With harmonic transition-state theory on RPBE//rev-vdW-DF2, we obtain for the reaction Al(CH3CH(CH2)CH3)I2* → Al(CH3CH(CH2)CH3)I* + I* on Al/Cu-terminated θ-CuAl2(101) a decadic logarithm of the forward rate coefficient in s⁻¹ at 200 °C of 12.3, a decadic logarithm of the forward rate coefficient in s⁻¹ at 300 °C of 12.3, a decadic logarithm of the forward rate coefficient in s⁻¹ at 400 °C of 12.3, a log10 of the backward rate constant in site⁻¹ s⁻¹ at 300 °C and unit coverages of 10.8 and a log10 of the reactive uptake coefficient per gas-surface collision at T = 300 °C of -0.5.
Calculations on O at an interstitial site in amorphous Ga-Zn oxide (Ga:Zn = 1:1 at. ratio) (at a site where it rests at charge 0 as a peroxide ion, with O bonded to Zn at 1.96 Å, Zn at 2.07 Å, and O bonded to Zn at 2.03 Å, Zn at 2.16 Å, Zn at 2.19 Å, Zn at 2.42 Å) with HSE06 (relaxed in HSE06) (remark: a learned potential made the glass; not checked against measurements, and a related check on crystals missed; one site in one model; may include the glass's own relaxation; a lower form of another sort isn't counted) yield a (−/0) defect level below the bottom of the conduction band of 1.20 eV, a (2−/−) defect level below the bottom of the conduction band of 2.00 eV, a (−/0) defect level above the top of the valence band of 1.60 eV and a (2−/−) defect level above the top of the valence band of 0.79 eV.
Calculations on the lanthanum interstitial in zinc-blende indium monophosphide (in the lowest form on its migration path) with PBEsol (remark: a rival form or path lies close; the same calculation in r2SCAN missed its lab check) yield a triply degenerate eigenvalue of the elastic dipole tensor (q = +3, EF = Ev, > 0 for dilatation of the crystal) of 19.9 eV.
With harmonic transition-state theory on r2SCAN+rVV10//rev-vdW-DF2, we obtain for the reaction CH3C(CH3)OH* → CH3C(CH2)OH* + H* on Pt(111) (remark: the same calculation in rev-vdW-DF2 missed its lab check on barriers) a decadic logarithm of the forward rate coefficient in s⁻¹ at 200 °C of 6.9, a decadic logarithm of the forward rate coefficient in s⁻¹ at 300 °C of 7.9, a decadic logarithm of the forward rate coefficient in s⁻¹ at 400 °C of 8.6 and a log10 of the backward rate constant in site⁻¹ s⁻¹ at 300 °C and unit coverages of 4.3.
With LAK on r2SCAN geometries, we obtain for an O atom (bonded to 2 In and 2 Zn at 1.98 to 2.35 Å) in amorphous In-Ga-Zn-O (In:Ga:Zn = 5:1:6) (defect-free, quenched sample 7) (remark: such values missed their lab check; a learned potential made the glass) an electric quadrupole coupling constant C_Q of the O-17 nucleus of 2.09 MHz.
Calculations on an extra La atom in silicon-rich hydrogenated amorphous silicon nitride (SiN:H) with 13% H (charge +1, mean over cells) with PBEsol on r2SCAN geometries (remark: not checked against measurements; the glass is a bond-switching model) yield a barrier to diffuse 10 Å from its lowest-energy site of 2.66 eV.
With HSE06, we obtain for hafnium incorporated on the aluminum sublattice neighboring hafnium incorporated on the aluminum sublattice in α-aluminum(III) oxide (charge -1, spin 1/2, about Ci symmetry, nucleus: Al with 6 O at 1.85 to 1.99 Å, 3.57 Å from the atom with the most spin, mean of 2 alike) a ²⁷Al nuclear quadrupole coupling constant (NQCC) of -4.13 MHz, an asymmetry parameter of the electric-field-gradient (EFG) tensor of 0.49, a Voronoi spin population of the atom of 0.002 electrons, a s-orbital spin population in the atom's PAW sphere of 0.001 electrons and a Np↑ − Np↓ in the atom's PAW sphere of 0.001 electrons.
Calculations on the band of the wag of NH2 bonded to Ga (mixed with the rock of NH2 bonded to Ga; the higher in wavenumber of 2 such; one mode per cell) at the reacting site after the step N-H* + HfCl4 → N-HfCl3* + HCl on GaN(10-10) surface with each top-layer Ga capped by one NH2 and each top-layer N by one H (1.0 nm² cell) with r2SCAN+rVV10 (remark: the product may have lower forms) yield a weight of the assigned motion in the band of 66 %.
Calculations on a wurtzite Al0.67Sc0.33N(0001) thin-film capacitor with its top and bottom Mo(110) electrodes shorted together (8 cation planes thick, ordered alloy with zigzag chains of the rarer cation, bcc Mo strained to fit the film, single domain, with Mg in place of all the outermost cations at its top interface, polarized toward the top interface, planes counted from the interface that the polarization points away from) with r2SCAN+rVV10 (remark: not checked against measurements; an interface reacted) yield a N(EF) in cation plane 1 of 0.044 per eV per cation, a N(EF) in cation plane 2 of 0.0049 per eV per cation, a N(EF) in cation plane 3 of 0.00072 per eV per cation, a N(EF) in cation plane 4 of 0.00014 per eV per cation, a N(EF) in cation plane 5 of 0.00053 per eV per cation and a N(EF) in cation plane 6 of 0.0014 per eV per cation.
Calculations on the transition state in the aqueous cleavage of the Zr-O bond of ZrF3-OSi(OH)3 (a cluster model of a silicate of Zr) by OH⁻ (3 further explicit waters, etchant at 1 mol/L, hydrolysis; at this point: Zr-O breaks) with B3LYP-D4/C-PCM yield a length of the Zr–O bond to the leaving group of 3.260 Å and a magnitude of the imaginary vibrational frequency of 86 cm-1.
Calculations on yttrium incorporated on the lanthanum sublattice neighboring yttrium incorporated on the lanthanum sublattice in hexagonal lanthanum sesquioxide in P-3m1 (charge -1, spin 1/2, about C1 symmetry, nucleus: La with 7 O at 2.31 to 2.74 Å, 3.97 Å from the atom with the most spin) with r2SCAN on HSE06 geometries (remark: the defect's images may have set the spin's place; the isotropic part lacks core polarization) yield a ¹³⁹La Fermi contact hyperfine coupling of 13.5 MHz and a ¹³⁹La dipolar hyperfine term A_dip (A∥ = A_iso + 2A_dip) of 0.26 MHz.
Calculations on one impact of a neutral 50 eV Ar atom on β-phase Si3N4(0001), clean and reconstructed (incident at 75° from the normal, on a line that passes 0.98 Å from N at the top and 1.38 Å from Si 0.6 Å below the top, slab at 0 K, at the moment of the greatest force on the projectile) with PBEsol on r2SCAN geometries (remark: not checked against measurements; one trajectory, not a mean) yield an E_pot − E_pot(slab at rest, projectile at ∞) of 8.06 eV.
With r2SCAN molecular dynamics, we obtain for the recoil ejection of HfCl from the surface of aminated monoclinic HfO2(001), with 3.8 bridging NH2 and 3.8 bridging OH per nm², then modified (NH2 replaced by Cl: 0.9 per nm²) (kick along the outward normal to the group HfCl as a whole, which has 5 Hf-O bonds to the surface and whose Hf lies 2.54 Å below the highest atom, 1.06 nm² cell at 0 K, one trajectory after a recoil of 17.14 eV, the departing fragment being the kicked atoms with any ligands that hung on them, less any that have broken away) (remark: may be off, as the trajectory didn't conserve energy well) a Δz_frag at t = 119.8 fs of 3.52 Å, a Δz_frag at t = 142.3 fs of 4.00 Å, a Δz_frag at t = 167.8 fs of 4.51 Å, a Δz_frag at t = 194.8 fs of 5.01 Å, a Δz_frag at t = 221.8 fs of 5.50 Å and a Δz_frag at t = 251.8 fs of 6.02 Å.
With r2SCAN-D4//ωB97X-D3(BJ), we obtain for the reactant complex of the gas-phase abstraction Ru(MeCp)2 + Cl → Ru(cyclo[C(CH2)CHCHCHCH])(MeCp) + HCl (doublet) (remark: not checked against measurements) a relative enthalpy ΔH at 298 K (isolated reactants taken as zero) of -128.4 kJ mol⁻¹.
With transition-state theory on r2SCAN+rVV10, we obtain for a single Al adatom at a B step (with a triangular microfacet) of Zn(0001) (remark: this method missed its lab check on barriers; the adatom is metastable, as it's lower once it enters or rearranges the surface; the prefactor is assumed, and may be tenfold off; only a scale, as the barrier is under 3 kT) an exchange rate per path for step descent at 25 °C of 3.9e+12 s⁻¹, an exchange rate per path for step descent at 100 °C of 3.9e+12 s⁻¹, an exchange rate per path for step descent at 250 °C of 3.9e+12 s⁻¹ and an exchange rate per path for step descent at 400 °C of 3.9e+12 s⁻¹.
Calculations on a silicon vacancy with 4 added hydrogen atoms near the interface of Si4O5N2 on silicon(001) (1.0 Å into the Si from interface 1) with HISS (remark: one site in one model; a metastable level in HSE06; the defect moves or rebonds away from this site; the same calculation in HSE06 missed its lab check) yield an E(+2/+1) − EV, with EV of Si of 0.59 eV.